the reaction CH2CCCHCHC* + O* → CHCCCHCHC* + OH* on Rh(211) by rev-vdW-DF2 (remark: not checked against measurements) => reaction energy (each species adsorbed separately) -0.16 eV
hydroxylated MgO(111), with 13.1 bridging OH per nm², etch step *Mg + *OH + HBr(g) → *Mg-Br + H2O(g) (HBr turning OH into H2O), 0.91 nm² cell by r²SCAN+rVV10 (remark: not checked against measurements) => reaction energy (from the separated reactants to the separated products) -0.38 eV
reaction Ru(CH3C(O)CC(CH3)O)(acac)2* → Ru(acac)2* + CH3C(O)CC(CH3)O* on Al-terminated RuAl(100), acac: acetylacetonate by optB88-vdW//rev-vdW-DF2 (remark: this method puts whole depositions too far uphill; close to its periodic image, so may depend on the cell's size) => reaction energy (each species adsorbed separately) -1.78 eV
α-cristobalite SiO2(101) with 4.9 single silanols per nm², etch step (*O)2SiF2 + HCl(g) + H2O(g) → (*O)SiClF2 + *OH + H2O(g) (HCl breaking the Si-O back bond, with H2O as the proton's relay; once the site has reacted with 1 HF), 1.63 nm² cell by r²SCAN+rVV10 (remark: not checked against measurements) => reaction energy (from the separated reactants to the separated products) 0.26 eV, reaction energy (from the separated reactants to the separated products, at the best site found) 0.02 eV, reaction energy (from the separated reactants to the adsorbed products, before desorption) -0.38 eV
bare W(110) surface, reaction MoCl5 → MoCl4* + Cl* at a full inhibitor layer of diethyl disulfide (bound by Et2S2 → 2 C2H5S*; 2.7 per nm²), less one molecule per cell,, 1.48 nm² cell by r²SCAN+rVV10 (remark: not checked against measurements; the inhibitors move aside, over an unknown barrier) => reaction energy (from the separated reactants to the adsorbed products) -6.28 eV
OH-terminated amorphous HfO2 (6.7 OH nm⁻²), reaction HfCl4 → HfCl3* + Cl*, 1.19 nm² cell by optB88-vdW//r²SCAN+rVV10 (remark: not checked against measurements; one patch of a glass that a learned potential made) => reaction energy (from the separated reactants to the adsorbed products) -2.37 eV
the reaction CH2* → CH* + H* on Si-terminated PtSi(011) (axes b < a < c) by r²SCAN+rVV10//rev-vdW-DF2 (remark: not checked against measurements; the surface itself rearranges) => reaction energy (each species adsorbed separately) 0.35 eV
borophosphosilicate glass with three B and two P to 14 Si (modelled as Si28B6P4O75), reaction B-O + HCl → B-Cl + H-O of one molecule with one B-O bond, at one 1.36 Å bond picked as typical, with the attacked B bonded to 3 O, and the leaving O to 1 B and 1 Si at an angle of 137° to the bond by PBE0-D3(BJ) on r²SCAN+rVV10 geometries (remark: the same calculation in r2SCAN+rVV10 missed its lab check on reaction energies; the glass is a bond-switching model; the attacked bond doesn't fully break) => reaction energy (from the free gas and the empty glass, negative if favourable) 0.34 eV
the reaction CH3Br* → CH3* + Br* on Si-terminated TiSi(210) (axes b < c < a) by r²SCAN+rVV10//rev-vdW-DF2 (remark: not checked against measurements) => reaction energy (each species adsorbed separately) -1.17 eV
adsorbate-free wurtzite ZnO(10-10), etch step *OH + *OH → *O + H2O(g) (H2O forming from OH and a neighbouring OH; once the site has reacted with 2 HCl), 1.34 nm² cell by r²SCAN+rVV10 (remark: not checked against measurements; the initial surface may have a lower form) => reaction energy (to the separated products) 2.33 eV, reaction energy (to the adsorbed products, before desorption) 1.04 eV
CH3C(O)2CHC(CH3)O* + O* -> CH3C(O)2CHC(CH2)O* + OH* on Ru (10-11) by rev-vdW-DF2 (remark: not checked against measurements) => reaction energy (each species adsorbed separately) 0.09 eV
elementary step cyclo[CH(SiI)CHCHCHCH]* → cyclo[CH(Si)CHCHCHCH]* + I* over Si-terminated RhSi(011) (MnP structure, lattice parameters b < a < c) by r²SCAN+rVV10//rev-vdW-DF2 (remark: not checked against measurements) => reaction energy (each species adsorbed separately) 0.44 eV
CCN* dissociation into CN* and C* on the Al/Co-terminated CoAl(110) surface by r²SCAN+rVV10//rev-vdW-DF2 (remark: not checked against measurements; the slab's lower magnetic state isn't used) => reaction energy (each species adsorbed separately) -0.84 eV
hydrogen-terminated Si(001)-2×1 surface with SB steps in the non-rebonded configuration, reaction SiH3(g) + H* → SiH4(g) (abstraction by a radical) at a surface Si atom at a step's edge, 4.73 nm² cell by HSE06-D3(BJ)//r²SCAN+rVV10 (remark: not checked against measurements) => reaction energy (from the separated reactants to the separated products) -0.56 eV, reaction energy (from the separated reactants to the adsorbed products, before desorption) -0.89 eV, desorption energy of the gaseous product 0.33 eV
otherwise clean Si(001)-2×1, with one C atom just under the site, reaction SiH2* → SiH* + H* (decomposition of an adsorbed fragment; the group's H moves to a surface Si atom that is two bonds from its site) bridging the two atoms of one dimer (Si and Si), 2.36 nm² cell by HSE06-D3(BJ)//r²SCAN+rVV10 (remark: not checked against measurements) => reaction energy -0.48 eV
cyclo[CH(CH3)CH2CH2CH2CH2]* → cyclo[C(CH3)CH2CH2CH2CH2]* + H* on Al/Sc-terminated Al3Sc(111) by optB88-vdW//rev-vdW-DF2 (remark: not checked against measurements) => reaction energy (each species adsorbed separately) 0.43 eV
the reaction NH3* → NH2* + H* on Mo(110) precovered with 3.6 Br per nm², 1.12 nm² cell by r²SCAN+rVV10//rev-vdW-DF2 (remark: not checked against measurements) => reaction energy (each species adsorbed separately) -0.86 eV
formation of CH3* and H* from CH4* on the Al/Ni-terminated NiAl(110) slab with Al preadsorbed at an areal density of 12.8 nm⁻², 0.94 nm² cell by optB88-vdW//rev-vdW-DF2 (remark: not checked against measurements; the surface itself rearranges) => reaction energy (each species adsorbed separately) 0.11 eV
the reaction MoCl2* + H* → MoCl* + HCl* on Si-terminated Mo3Si(110) by rev-vdW-DF2 (remark: this method puts whole depositions too far uphill) => reaction energy (each species adsorbed separately) 1.08 eV
the reaction C2H5* → C2H4* + H* on Ru/Si-terminated CsCl-type RuSi(110) by rev-vdW-DF2 (remark: not checked against measurements) => reaction energy (each species adsorbed separately) -0.08 eV
dissociation of an adsorbed C6 chain into CCCC* and C2* on the Si-terminated TaSi2(10-12) surface, chain-C6: a chain of bare carbon atoms by r²SCAN+rVV10//rev-vdW-DF2 (remark: not checked against measurements) => reaction energy (each species adsorbed separately) 0.00 eV
Al–CH3CH(CH2)CH3 bond scission in Al(CH3CH(CH2)CH3)2Cl* yielding Al(CH3CH(CH2)CH3)Cl* and CH3CH(CH2)CH3* on the Al/Rh-terminated RhAl(110) slab by RPBE//rev-vdW-DF2 (remark: this method puts whole depositions too far uphill; an adsorbate has partly split) => reaction energy (each species adsorbed separately) -0.39 eV
the reaction IrCl* + H* → Ir* + HCl* on Si-terminated IrSi(011) (axes b < a < c) by optB88-vdW//rev-vdW-DF2 (remark: this method puts whole depositions too far uphill) => reaction energy (each species adsorbed separately) 1.35 eV
SiHCl2* → SiHCl* + Cl* step on the Ni-terminated δ-Ni2Si(100) slab (axes b < a < c) by rev-vdW-DF2 (remark: not checked against measurements) => reaction energy (each species adsorbed separately) -0.06 eV
Co(CO)4* → Co(CO)3* + CO* on Co(0001) by rev-vdW-DF2 (remark: this method puts whole depositions too far uphill; a ligand is bound by another atom than usual) => reaction energy (each species adsorbed separately) -0.08 eV
clean TiN(100), reaction [C4H9O3P]H* + MoF6 → [C4H9O3P]MoF5* + HF at a full inhibitor layer of butylphosphonic acid (bound by BuPO3H2 → PC4H10O3* + ½ H2; 5.6 per nm²), less one molecule per cell,, 1.78 nm² cell by optB88-vdW//r²SCAN+rVV10 (remark: not checked against measurements; other bonds change too) => reaction energy (from the separated reactants to the separated products) -1.75 eV
β-Si3N4(0001) slab with coverages of 6.0 nm⁻² for Si-H and 6.0 nm⁻² for NH, reaction Si-H* + BuSH → Si-SBu* + H2 (BuSH = butanethiol), 1.50 nm² cell by ωB97M-V//r²SCAN+rVV10 with a CCSD(T) cluster correction (remark: not checked against measurements) => reaction energy (from the separated reactants to the adsorbed products) -0.77 eV, reaction energy (from the separated reactants to the separated products) -0.69 eV, desorption energy of the gaseous product 0.08 eV
the reaction cyclo[CH(SiH)CHCHCHCH]* → (Cp)* + SiH* on Si-terminated C54-TiSi2(111) by rev-vdW-DF2 (remark: not checked against measurements; the surface itself rearranges) => reaction energy (each species adsorbed separately) -0.13 eV
cyclo[C(CHCH3)CHCHCHCH]* → cyclo[C(CHCH3)CCHCHCH]* + H* on the Si-terminated (111) surface of NiSi2 by r²SCAN+rVV10//rev-vdW-DF2 (remark: not checked against measurements) => reaction energy (each species adsorbed separately) 0.42 eV
phosphorus-doped oxide (PSG) with 1 P per 8 Si (Si32P4O74 cell), reaction P-O + H2O → P-OH + H-O of one molecule with one P-O bond, lowest found in a search over such bonds by r²SCAN on r²SCAN+rVV10 geometries (remark: the same calculation in r2SCAN+rVV10 missed its lab check on reaction energies; the glass is a bond-switching model) => reaction energy (from the free gas and the empty glass, negative if favourable) -0.62 eV
AlCl* -> Al* + Cl* on Al/Ir-terminated IrAl (110) by optB88-vdW//rev-vdW-DF2 (remark: this method puts whole depositions too far uphill) => reaction energy (each species adsorbed separately) 1.08 eV
OH-terminated a-MoO3 (4.1 OH/nm²) as a model for molybdenum native oxide, reaction Hf(NMe2)4 → Hf(NMe2)3* + NMe2* (Hf(NMe2)4 = tetrakis(dimethylamido)hafnium) at a full inhibitor layer of acetic acid (bound by AcOH + OH* → C2H3O2* + H2O; 4.1 per nm²), 1.46 nm² cell by rev-vdW-DF2//r²SCAN+rVV10 (remark: not checked against measurements; a structure isn't fully relaxed; one patch of a glass that a learned potential made; other bonds change too; the reference layer relaxed to a lower form) => reaction energy (from the separated reactants to the adsorbed products) -1.04 eV